First-principles data

At the HISS level, N in place of O with additional F near the interface of amorphous SiO2 atop amorphous InGaZnO4 in model 2 (z = 1.5 Å into amorphous InGaZnO4, with z = 0 at interface 1) (remark: one site in one model; includes a wider rearrangement of the stack; not checked against measurements) shows a ΔE_pass relative to F2 molecules, EF at mid-gap of a-InGaZnO4 (negative = exothermic) of -2.70 eV and a passivation energy relative to HF less 1/2 H2, EF at midgap of amorphous InGaZnO4 (negative if exothermic) of 0.34 eV.